Calculated properties

Task: estimate the DFT (r2SCAN) result for AlVFe2 [Fm-3m, No. 225].
Answer: shear modulus 164 GPa and Young's modulus of elasticity 400 GPa

Task: estimate the a learned potential, on slabs that it relaxed and DFT didn't result for SbP [P2/m].
Answer: weighted surface energy ⟨γ⟩ from the Wulff construction (slabs optimised with an ML potential, not with DFT) 0.44 J m-2, Wulff area fraction of the main facet family from slabs relaxed with a machine-learning potential but not with DFT 43 %, flatness of the Wulff construction from slabs optimized with a machine-learned interatomic potential and not with DFT 1.54, Wulff shape elongation (MLIP-relaxed slabs, no DFT relaxation) 1.35 and equilibrium morphology sphericity (slabs optimised by ML potential, not by DFT) 0.82

Task: estimate the DFT (r2SCAN) result for IrYS3 [Cmcm, No. 63].
Answer: average volume per atom 18.0 Å^3/atom

Task: estimate the DFT (r2SCAN) result for VW [Imma].
Answer: shear modulus 75 GPa and Young's modulus of elasticity 205 GPa

Task: estimate the HSE06 (on a learned potential's structures, which DFT didn't relax again where its forces were small, with any size correction from that potential's own relaxations, and in HSE06's lattice) result for AlYLi2O4 [I-42m, No. 121] (ion: O, by: vacancy, directions: 3) (remark: here with no correction for the supercell's size).
Answer: V_O diffusion barrier E_mig for transport in all three directions at the HSE06 level 0.87 eV

Task: estimate the r2SCAN+rVV10 result for Cs3C14 [P-3m1, No. 164].
Answer: formation enthalpy -0.07 eV per atom

Q: What does r2SCAN+U give for CoLi6As8O24 [C2, No. 5]?
A: The bulk modulus is 59 GPa.

Task: estimate the r2SCAN+rVV10 result for Cu2Hf4LiSi4P2Se2Cl [I4/mmm, No. 139].
Answer: formation enthalpy -1.03 eV per atom

Task: estimate the the study of doping limits (r2SCAN, against HSE06's band edges) result for TiSi8N12 [P2_1/m, No. 11].
Answer: n-type doping limit below the conduction band minimum -0.31 eV

Task: estimate the DFT (r2SCAN) result for Ni16Fe7B6 [I4/mmm, No. 139].
Answer: shear modulus 96 GPa and Young's modulus of elasticity 253 GPa

Task: estimate the r2SCAN+rVV10 result for CsTh2As3 [P-6m2].
Answer: shear modulus 25 GPa and Young's modulus of elasticity 64 GPa

Task: estimate the the study of doping limits (r2SCAN+rVV10, against HSE06's band edges) result for sulvanite-type Cu3VTe4 [P-43m].
Answer: p-type doping limit relative to the valence band maximum -0.20 eV and n-type doping limit below the conduction band minimum -0.14 eV